Compound; Symmetry; Case; Method; Remark; Result
NbWFe2Co8; P-4m2; -; PBEsol; -; magnetic moment 1.0 μB/atom
Al3MnNiPtZr3; P-6; -; PBEsol; -; lowest optical phonon at the zone centre (negative if imaginary) 114.2 cm⁻¹
TaKO3; Pnma; pressure: 3 GPa; GLLB-SC; -; hole mass (harmonic mean over directions) 2.256 m_e
ordered Cs0.5Rb0.5AuS0.5Se0.5; Amm2; -; r2SCAN; doubtful; hole mass (harmonic mean over directions) 0.397 m_e
Fe2NbV3; P4/mmm; -; r2SCAN; doubtful; "transverse speed of sound in a polycrystal 3.074 km/s; elastic Debye temperature 424.2 K"
Sn3TaSSe7; P3m1; (0001) in-plane biaxial strain of -1%; r2SCAN+D3(BJ); -; "density of states within about 0.4 eV of the Fermi level 0.198 states/eV per atom; energy relative to the unstrained cell 2.262 meV/atom; mean in-plane stress, positive in tension -1.532 GPa"
Ta2LuYN4O2; Fmm2; -; vdW-DF-cx; -; hole mass (harmonic mean over directions) 0.314 m_e
ordered Hf0.5Ti0.5SnSe4; P-1; -; rVV10; -; density of states within about 0.4 eV of the Fermi level 0.410 states/eV per atom
CeSi2; I41/amd; -; r2SCAN; without LO-TO splitting; highest zone-center phonon 418 cm-1
VSn3Se8; P-3m1; -; rev-vdW-DF2; -; formation energy -0.4 eV/atom
Sr2YScAg4Zn4; C2/m; -; HSE06; -; volume 24 Å³/atom
chalcopyrite AlCuSe2; I-42d; -; r2SCAN; -; electron effective mass 0.15 m_e